First-principles data

With ωB97M-V//ωB97X-D3(BJ), we obtain for PtOF2⁻(g) → PtOF(g) + F⁻(g) (remark: not checked against measurements; a ground state's spin is unsure) a 0 K dissociation energy of 3.07 eV. With TASK, we obtain for O interstitial near the amorphous HfO2/amorphous InGaZn4O7 interface (3.3 Å into the amorphous InGaZn4O7 from interface 1, bonded to 1 O + 2 Zn at charge 0, bonded to 1 Hf + 3 Zn at charge -2) (remark: one site in one model; shallow levels aren't counted; includes a wider rearrangement of the stack; the defect moves or rebonds away from this site; its depth differs with its charge) a preferred charge state for a Fermi level at the valence band top of amorphous InGaZn4O7 of 0.00 e and a stable charge q with the Fermi energy at the amorphous InGaZn4O7 conduction-band edge of -2 e. Calculations on the germanium-vacancy pair (Ge_C–Va_C) in cubic C in Fd-3m (in its lowest form at each charge) with r2SCAN yield a minimum eigenvalue of the elastic dipole tensor P(q = -1), electron chemical potential at the VBM (positive for a defect that expands the host) of -15.4 eV, a median eigenvalue of P_ij for q = -1 and E_F = E_v (positive = lattice expansion) of 27.5 eV and a highest elastic dipole principal value for the defect with charge -1, Fermi level at the top of the valence band (expansion positive) of 33.7 eV. With r²SCAN+rVV10//rev-vdW-DF2, we obtain for RuO3 adsorbed on Ru(0001) precovered with 15.7 Si per nm² (1.02 nm² cell) (remark: the same calculation in rev-vdW-DF2 missed its lab check on clean surfaces; the surface itself rearranges; an adsorbed state may be short-lived; the layer is metastable) a ΔE_ads (negative for stable adsorption) of -7.34 eV and a shift in adsorption energy vs. the clean surface (positive if weaker) of -1.75 eV. With (RPA+rSE)@PBEsol//r²SCAN+rVV10, we obtain for the reaction O(surface) + H2S(g) → S(surface) + H2O(g) on pristine m-HfO2(-111) after substitution of S for 1.5 O/nm² (1.31 nm² cell) (remark: not checked against measurements; rSE may overbind here) an average reaction energy from zero to this coverage of -0.12 eV. With LDA on r²SCAN+rVV10 geometries, we obtain for a free-standing (110) film of 5 cation layers cut from α-PbO2-type (Pbcn) GeO2 (indexed on a 4.3 × 5.3 × 4.8 Å cell, bare) (remark: not checked against measurements) a γ_surf (mean of both faces) of 1.54 J/m^2, an excess energy over the rutile-type (P42/mnm) bulk crystal of 404.9 meV per cation, an energy of the parent bulk crystal relative to bulk rutile (P42/mnm) of 91.3 meV per cation and an absolute vacuum-level difference between the two surfaces of 0.01 eV. With LDA on r²SCAN+rVV10 geometries, we obtain for a free-standing (110) film of 8 cation layers cut from polar orthorhombic (Pca21) Hf0.5Zr0.5O2 (polar axis c, Hf and Zr in alternate planes, with 3 H2O taken up on each face per 37 Å² cell) (remark: not checked against measurements; sensitive to the arrangement of H) an absolute vacuum-level difference between the two surfaces of 0.01 eV. With PBEsol on r²SCAN+rVV10 geometries, we obtain for a free-standing (111) film of 5 cation layers cut from monoclinic (P21/c) ZrO2 (with 1 HCl taken up on each face per 49 Å² cell) (remark: not checked against measurements; sensitive to the arrangement of H) an absolute vacuum-level difference between the two surfaces of 0.00 eV. Calculations on gaseous AlMe2(SiCl3) (name: dimethyl(trichlorosilyl)aluminium) with ωB97X-D3(BJ) yield a Hirshfeld partial charge on aluminum of 0.52 e, a Hirshfeld group charge of each methyl ligand of -0.16 e and a Hirshfeld charge on the trichlorosilyl ligand of -0.20 e. With r²SCAN+rVV10, we obtain for the etch step NF3(g) → F (on 1 Ir) + NF2 (on 1 Ir) (NF3 breaking its N-F bond) on Ir(111) at zero adsorbate coverage (1.02 nm² cell) (remark: not checked against measurements) an E_a from the adsorbed state of 0.10 eV, a transition-state energy relative to the separated reactants of -0.38 eV, a reverse barrier of 1.75 eV and an overall activation barrier (maximum energy increase from any state to a subsequent one) of 0.10 eV. With B2GP-PLYP-D3(BJ)//ωB97X-D3(BJ), we obtain for gaseous CrBr3⁺ (triplet, cation of: chromium tribromide) (remark: the singlet is spin-contaminated, so the true gap is probably about twice this; a ground state's spin is unsure) a ΔE_elec(singlet − triplet) of -0.56 eV. Calculations on CsCl-type RhZn with LAK (remark: not checked against measurements) yield a ρ₀λ product (constant mean free path approximation) of 7.36 ×10⁻¹⁶ Ω m². With transition-state theory on PBEsol with r²SCAN+rVV10's prefactor, we obtain for a single Cu adatom on the Cu/Mo(110) surface alloy with 25% Cu in the top layer (remark: not checked against measurements; the added element's arrangement is assumed) a single-path hopping rate in the most favorable direction at 25 °C of 240000 s⁻¹, a single-path hopping rate in the most favorable direction at 100 °C of 6.2e+06 s⁻¹, a single-path hopping rate in the most favorable direction at 250 °C of 2.6e+08 s⁻¹ and a single-path hopping rate in the most favorable direction at 400 °C of 2e+09 s⁻¹. With r2SCAN, we obtain for an O atom (bonded to 2 In and 2 Zn; 3.30 Å from the defect) at an O vacancy holding one H (charge +1; as H on metal; the missing O was bonded to 4 In and 1 Zn; nearest metals Zn at 1.9 Å, In at 2.4 Å, In at 2.6 Å, In at 2.8 Å and In at 2.8 Å) in indium zinc oxide (amorphous, 5 In per 1 Zn) (remark: not checked against measurements; a learned potential made the glass; without the cell's charged background, about 0.2 eV higher per unit of positive charge; with the core hole its sign may differ) an initial-state O 1s binding energy relative to the average for oxygen in the defect-free film of -0.07 eV and a defect-induced initial-state shift in the O 1s binding energy of the same atom of 0.00 eV. Calculations on the reaction Ru(tmm)(CO)3 → RuC7H6O3(CH3)* (in which the surface's Si-C bond parts, with what it took from the surface in brackets; Ru(tmm)(CO)3 = tricarbonyl(trimethylenemethane)ruthenium) on noncrystalline SiO2 with a surface Si-CH3 concentration of 4.1 per nm² (1.45 nm² cell, gas at 10 Pa) with transition-state theory on ωB97M-V//r²SCAN+rVV10 (remark: r2SCAN+rVV10 missed its lab check on sticking probabilities; may include the release of crowding strain; one patch of a glass that a learned potential made; the saddle may be that of another motion; the slab may have a lower form; with estimated vibrations) yield a base-10 logarithm of the per-site net rate in s⁻¹ at 150 °C, assuming no competing reactions of -37.9, a base-10 logarithm of the per-site net rate in s⁻¹ at 250 °C, assuming no competing reactions of -30.3, a base-10 logarithm of the per-site net rate in s⁻¹ at 350 °C, assuming no competing reactions of -25.1 and a base-10 logarithm of the per-site net rate in s⁻¹ at 450 °C, assuming no competing reactions of -21.3. With HSE06 + transition-state theory with r²SCAN prefactors, we obtain for interstitial H in amorphous Ga-Zn-O with an Ga/Zn atomic ratio of 1/1 (162-atom sample no. 3) (remark: a learned potential made the glass; the activation energy is too high, to judge by measurements; the highest saddle's energy is only estimated) an Arrhenius activation energy of the defect diffusivity (q = +1, 100–400 °C) of 1.33 eV and a log10 of the frequency factor D_0 for diffusion in cm²/s, charge +1, 100–400 °C of -0.3. With ωB97M-V/SMD//B3LYP-D4, we obtain for the aqueous cleavage of the Si-O bond of Si(CH3)2(OH)-OSiH3 (a cluster model of a low-k organosilicate) by HF2⁻ (3 further explicit waters, etchant at 1 mol/L, associative path) (remark: this method missed its lab check; the change with temperature is unreliable) a Gibbs free energy barrier at 80 °C (largest rise from the reactants or any preceding minimum) of 80.4 kJ mol⁻¹ and a lg(k/s⁻¹) per bond from Eyring theory at 80 °C and c(etchant) = 1 mol/L of 1.0. With transition-state theory on PBEsol with r²SCAN+rVV10's prefactor, we obtain for an isolated Ru adatom on 2 ML of pseudomorphic W on Ta(110) (remark: not checked against measurements; the added element's arrangement is assumed) a single-path hopping rate in the most favorable direction at 25 °C of 0.010 s⁻¹, a single-path hopping rate in the most favorable direction at 100 °C of 7.1 s⁻¹, a single-path hopping rate in the most favorable direction at 250 °C of 13000 s⁻¹ and a single-path hopping rate in the most favorable direction at 400 °C of 790000 s⁻¹. With HSE06 on r²SCAN geometries, we obtain for cubic In2O3 (space group Ia-3) in which Hf replaces 3.12% of the In atoms (9.5×10²⁰ cm⁻³) (periodic array of neutral dopants, site beside 6 O, at the undoped r2SCAN lattice, site symmetry 2, no spin-orbit coupling) (remark: not checked against measurements) a calculated undoped band-gap energy E_g0 of 2.587 eV. With ωB97X-D3(BJ), we obtain for the gas-phase oxidative addition MoCp2 + SiH2Cl2 → MoH(SiHCl2)Cp2 a q(Mo) (Hirshfeld, product) of 0.32 e. Calculations on the reaction BuNH2 → C4H10N* + H* (by C-H scission; BuNH2 = butylamine) on bare (110) face of tungsten (1.13 nm² cell) with RPBE//r²SCAN+rVV10 (remark: not checked against measurements) yield an energy of the adsorbed products relative to the separated reactants, with surface annealing of -0.60 eV. With HSE06, we obtain for the aluminum-oxygen pair (Al_Ga–O_i) in beta-Ga2O3 in C2/m (in its lowest form at each charge) (remark: it may have changed its form; not checked against measurements) a (0/-2) charge transition level above the VBM at -2% biaxial strain in the (001) plane of 3.197 eV and a (0/-2) charge transition level above the VBM at +2% biaxial strain in the (001) plane of 3.119 eV. With rev-vdW-DF2, we obtain for chd adsorbed on Al-terminated RuAl(100) (chd: 1,3-cyclohexadiene) (remark: this method missed its lab check) a ΔE_ads (negative for stable adsorption) of -1.75 eV and a reaction energy of formation from gaseous CH4 and gaseous H2 of 4.80 eV. Calculations on the Mg + Co system (two neutral atoms in free space) (lowest electronic state found, relative to the separate atoms) with scalar-relativistic Hartree-Fock (remark: not checked against measurements) yield a pair potential V(r) at r = 1.6 Å of 7.462 eV, a pair potential V(r) at r = 1.8 Å of 4.783 eV, a pair potential V(r) at r = 2 Å of 3.272 eV and a pair potential V(r) at r = 2.2 Å of 2.124 eV.